At the r2SCAN level, K4Be3O5 in C2/c (at 300 K) shows an intragrain lattice thermal conductivity along a for a grain size of 100 nm of 0.85 W/m·K, a lattice thermal conductivity along the b axis within a single 100 nm grain of 3.1 W/m·K and a lattice contribution to the thermal conductivity along c within one grain of size 100 nm of 0.91 W/m·K.

At the r2SCAN+rVV10 level, orthorhombic SrGaAs in #62 (evaluated at temperature T = 300 K) (remark: metallic, and in good metals electrons carry most of the heat; the lattice part leaves out scattering by electrons, so may be too high) shows a lattice heat conductivity of 3.2 W/m·K, a κ_lat without phonon-isotope scattering of 3.2 W/m·K, a lattice thermal conductivity at a crystallite size of 100 nm of 2.3 W/m·K, a lattice thermal diffusivity of 2.0 mm²/s, a ρc_v of 1.56 MJ/(m³ K) and a Cv-weighted anharmonic phonon linewidth as % of frequency of 1.7.

At the r2SCAN level, cubic Cr4GeS8 in #216 shows a square root of the per-axis mean-square displacement (MSD) of Cr at 0 K of 0.043 Å, a square root of the per-axis mean-square displacement (MSD) of Ge at 0 K of 0.039 Å and a square root of the per-axis mean-square displacement (MSD) of S at 0 K of 0.048 Å.

At the r2SCAN + spin-orbit coupling level, CB electrons in triclinic Ba4Bi2O9 in #2 shows a S (600 K, doping 1e+18 cm⁻³) of -574 μV/K, a S (600 K, doping 1e+19 cm⁻³) of -378 μV/K, a S (600 K, doping 1e+20 cm⁻³) of -192 μV/K and a S (600 K, doping 1e+21 cm⁻³) of -51 μV/K.

At the r2SCAN + spin-orbit coupling level, hole-type charge carriers in hexagonal WMo3Te2S6 in #187 (remark: The undoped crystal's own electrons and holes change the coefficient by 10 μV/K or more up to 10²⁰ per cm³ at 300 K, up to 10²⁰ at 600 K and up to 10²¹ at 900 K, and the second set's often at heavier doping and lower temperature too. Those values, of which some even have their sign reversed, hang on the overlap, and on giving electrons and holes the same relaxation time. r2SCAN can close a real gap) shows a peak relaxation-time-normalized power factor at 300 K of 2.5 ×10¹⁰ W/(m K² s), a peak relaxation-time-normalized power factor at 600 K of 4.2 ×10¹⁰ W/(m K² s) and a peak relaxation-time-normalized power factor at 900 K of 4.6 ×10¹⁰ W/(m K² s).

According to r2SCAN and r2SCAN+rVV10, triclinic ZnIn2Te3Se in #1 (remark: signs depend on the cell's orientation) has an electro-optical coefficient r63 of 5.53 pm/V, an electro-optical coefficient r52 of 5.03 pm/V, an electro-optical coefficient r41 of 4.89 pm/V, an electro-optical coefficient r13 of -1.05 pm/V, an electro-optical coefficient r53 of -0.86 pm/V and an electro-optical coefficient r51 of -0.67 pm/V.

According to r2SCAN, orthorhombic NaLiB4O7 (sodium lithium tetraborate) in #43 (remark: without LO-TO splitting) has a highest phonon wavenumber at q = 0 (without LO–TO splitting) of 1504 1/cm.

At the HSE06 + spin-orbit coupling level, hole-type charge carriers in orthorhombic Sr2ZnS3 in #62 shows a S (600 K, doping 1e+18 cm⁻³) of 663 μV/K, a S (600 K, doping 1e+19 cm⁻³) of 466 μV/K, a S (600 K, doping 1e+20 cm⁻³) of 272 μV/K and a S (600 K, doping 1e+21 cm⁻³) of 97 μV/K.

According to r2SCAN, monoclinic SrP2O6 (strontium metaphosphate) in #14 has a highest phonon frequency ω_max of 1354 1/cm, a zone-center wavenumber νLO of the highest longitudinal mode of 1354 1/cm, an average phonon frequency ⟨ω⟩ of 503 1/cm, a TD derived from the average phonon frequency of 965 K, a maximum phonon gap of 77 1/cm and a ZPE of 93.5 meV per atom.

At the r2SCAN+rVV10 level, HgAsP in R3m (remark: without LO-TO splitting) shows a highest phonon wavenumber at q = 0 (without LO–TO splitting) of 428 1/cm.

According to r2SCAN, YCuZnAs2 in P3m1 has an Y c-axis RMS displacement at 298 K of 0.090 Å, a root mean square atomic displacement (Y, ⊥ c, 298 K) of 0.085 Å, a Cu c-axis RMS displacement at 298 K of 0.137 Å, a root mean square atomic displacement (Cu, ⊥ c, 298 K) of 0.111 Å, a Zn c-axis RMS displacement at 298 K of 0.102 Å and a root mean square atomic displacement (Zn, ⊥ c, 298 K) of 0.110 Å.

At the HSE06 + spin-orbit coupling level, CB electrons in triclinic BaAu2GeSeS3 in #1 shows a (S²σ/τ)_max at T = 300 K subject to abs(S) ≥ 100 μV/K of 4.2 ×10¹⁰ W/(m K² s).

At the HSE06 + spin-orbit coupling level, electrons in Zn5Te4S in Imm2 shows a (S²σ/τ)_max at T = 300 K subject to abs(S) ≥ 100 μV/K of 1.5 ×10¹⁰ W/(m K² s), a (S²σ/τ)_max at T = 600 K subject to abs(S) ≥ 100 μV/K of 4.1 ×10¹⁰ W/(m K² s) and a (S²σ/τ)_max at T = 900 K subject to abs(S) ≥ 100 μV/K of 11 ×10¹⁰ W/(m K² s).

According to r2SCAN+U, monoclinic BaCo3(P2O7)2 in #14 (evaluated at temperature T = 300 K) has an intragrain lattice thermal conductivity along a for a grain size of 100 nm of 2.0 W/m·K, a lattice thermal conductivity along the b axis within a single 100 nm grain of 1.6 W/m·K and a lattice contribution to the thermal conductivity along c within one grain of size 100 nm of 2.0 W/m·K.

At the r2SCAN level, orthorhombic La3ScS6 in #58 (evaluated at temperature T = 300 K) shows a cubic-to-harmonic force ratio in percent at classical thermal displacements of 16, a percent of heat-carrying phonon scattering due to four-phonon processes of 5 and a coherence contribution to lattice thermal conductivity in percent of 15.

At the r2SCAN and HSE06 level, GdInO3 in Pnma shows a frequency of the most intense IR-active phonon of 364 1/cm, an intensity of the strongest IR band of 617 km/mol, a summed IR intensity ΣI_IR of 3888 km/mol and an ωLO,max of 648 1/cm.